binary-encounter-Bethe (BEB) theory on G0W0 levels//ωB97X-D3(BJ) predicts that gaseous LaH(OMe)2 (name: hydridodimethoxolanthanum) (remark: not checked against measurements) has a total electron-impact ionization cross section at the peak of 16.9 Å² and an electron energy E$_{max}$ at peak ionization cross section of 74 eV.